Cu2GeTe3 (space group P1), neutral Ge vacancy (site 1 of 4), 24-atom cell by PBEsol => density of states within about 0.4 eV of the Fermi energy 0.457 states/eV per atom
Al5N4As (space group Cm), Si at the Al position (next to 4 N), 1 out of 15 by HSE06 => density of states within about 0.4 eV of the Fermi energy 0.055 states/eV per atom